Q: What does DFT-HSE06 give for Ge1 P2 Pt2 S1 (No. 29)?
A: The E_f is -0.8 eV per atom.